| Formula | Symmetry | System | Method | Remark | Result |
|---|---|---|---|---|---|
| amorphous phase of In-Ga-Zn-O with 4:1:1 cation stoichiometry | - | O atom (bonded to 2 In and 1 Ga; 2.84 Å from the defect) at interstitial H (charge -1; as a hydroxyl; nearest metals In at 2.4 Å, Zn at 2.6 Å, In at 2.8 Å, In at 2.8 Å and In at 3.1 Å) | HSE06 on r²SCAN geometries | such values missed their lab check; a learned potential made the glass; metals trap two of the electrons, and in HSE06 such forms are almost never as stable as charge +1; includes a lasting rearrangement of the glass | C_Q(¹⁷O) 5.90 MHz |
| the reactant complex of the gas-phase ligand exchange Ir(EtCp)(chd) + Al(CH3)3 → Ir(CH3)(chd) + Al(EtCp)(CH3)2 | - | singlet; chd: 1,3-cyclohexadiene | ωB97M-V//ωB97X-D3(BJ) | not checked against measurements | 298 K enthalpy referenced to the isolated reactants -29.7 kJ/mol |
| low-k organosilicate glass (SiCOH) with a 2:3 CH3:Si ratio (Si27C18O45H54 supercell) | - | reaction Si-CH3 + NH3 → Si-NH2 + CH4 of one molecule with one Si-CH3 bond, scissile bond of 1.83 Å chosen to give a low-energy product, attacked Si center bearing 3 O and 1 C, departing C bearing 3 H and 1 Si, angled 110°, 111° and 113° from that bond | r²SCAN+rVV10 | barely checked against measurements; the glass is a bond-switching model; probably about 0.2 eV too low, to judge by coupled cluster on molecules | saddle-point energy (isolated molecule + pristine glass taken as zero) 1.91 eV; activation barrier ΔE‡ referenced to the molecule's most stable precursor state at the bond 2.18 eV |
| amorphous HfO2 with 6.7 OH/nm² | - | reaction ZrCl4 → ZrCl3* + Cl*, at a gas pressure of 10 Pa, in a 1.19 nm² simulation cell | transition-state theory on HSE06-D3(BJ)//r²SCAN+rVV10 | r2SCAN+rVV10 missed its lab check on sticking probabilities; includes a surface proton's move; one patch of a glass that a learned potential made; the product can fall back, so it assumes a further step that takes 1 s | log10 of the site-normalised net rate (s⁻¹) at 150 °C, parallel reactions not considered -3.8; log10 of the site-normalised net rate (s⁻¹) at 250 °C, parallel reactions not considered -2.9; log10 of the site-normalised net rate (s⁻¹) at 350 °C, parallel reactions not considered -2.3; log10 of the site-normalised net rate (s⁻¹) at 450 °C, parallel reactions not considered -1.9 |
| cubic Ru-Al compound RuAl | Pm-3m | H interstitial migration, tunneling neglected | RPBE + harmonic transition-state theory on rescaled r²SCAN geometries and vibrations | not checked against measurements | log10 of the diffusion coefficient in m²/s at 100 °C -8.7; log10 of the diffusion coefficient in m²/s at 400 °C -7.8; log10 of the diffusion coefficient in m²/s at 800 °C -7.3; effective activation energy of diffusivity, −kB d(ln D)/d(1/T), at 400 °C 0.15 eV; common logarithm of the diffusion frequency factor D₀ in m²/s at 400 °C -6.6 |
| gaseous TeS2 | - | name: tellurium disulfide | ωB97M-V//ωB97X-D3(BJ) | - | EA (adiabatic) 2.77 eV |
| amorphous In-Zn oxide (In:Zn = 1:1) | - | O atom (bonded to 2 In and 2 Zn; 2.63 Å from the defect) at an O vacancy (charge 0; the missing O was bonded to 4 In; nearest metals In at 1.9 Å, In at 2.1 Å, In at 2.2 Å, In at 2.4 Å and Zn at 3.5 Å) | HSE06 on r²SCAN geometries | such values missed their lab check; a learned potential made the glass; it may ionize in a larger cell | C_Q(¹⁷O) -2.74 MHz |
| orthorhombic Si2N2O | Cmc21 | H–vacancy defect pair (H_i–Vac_O), charge -2, spin 1/2, about C1 symmetry, nucleus: Si with 1 O at 1.64 Å and 3 N at 1.70 to 1.74 Å, 4.66 Å from the atom with the most spin | DD-PBE0 on HSE06 geometries | the isotropic part lacks core polarization | ²⁹Si isotropic hyperfine coupling constant -24.8 MHz; anisotropic ²⁹Si hyperfine constant b (A∥ = a + 2b) -1.72 MHz |
| 4H-SiC | P63mc | Ni atom occupying a Si lattice site (Ni_Si), at a hexagonal (h) Si lattice site, total spin moment 1 μB in the +1 charge state and 2 μB in the 0 charge state | HISS | from an extrapolated curve; such barriers missed their lab check, and real ones can be far lower | classical barrier to hole trapping by the defect in charge state 0, from configuration-coordinate curves 0.03 eV |
| amorphous InGaZnO4 of low density (5.53 g/cm³) | - | O atom (of a hydroxyl; neighbours Zn at 2.09 Å (which has 4 O), Ga at 2.11 Å (5 O), In at 2.15 Å (5 O); H at 0.993 Å; 0.99 Å from the defect) at interstitial H (charge +1; as a hydroxyl; nearest metals Zn at 2.5 Å, In at 2.6 Å, Zn at 2.6 Å, Ga at 2.7 Å and Zn at 2.9 Å), 1 eV broadening, energy scale calibrated to ZnO's measured peak | LAK with a full core hole on r²SCAN geometries | such values missed their lab check; a learned potential made the glass; the structure isn't a minimum in HSE06; includes a lasting rearrangement of the glass | onset energy of the oxygen K-edge NEXAFS spectrum at the 0.25 Mb level 533.40 eV; O K-edge XAS centroid (528–548 eV) 539.53 eV; E_peak (O K-edge XAS, peak 1 of 2) 538.1 eV; O K-edge XAS peak position (peak 2 of 2) 541.5 eV |
| gaseous CoCl2(AsH3) | - | name: (arsine)dichlorocobalt | ωB97X-D3(BJ) | - | Co–Cl distance (center to ligand) 2.145 angstrom; Co–As interatomic distance 2.495 angstrom; minimum As-Co-Cl angle 99 °; max. bond angle As-Co-Cl 105 °; Cl-Co-Cl bond angle 156 ° |
| MoO(C2H5)F3* + H* → MoOF3* + C2H6* step on the (110) surface of Mo | - | - | RPBE//rev-vdW-DF2 | this method puts whole depositions too far uphill | surface reaction energy ΔE, each adsorbate in its own cell -0.48 eV |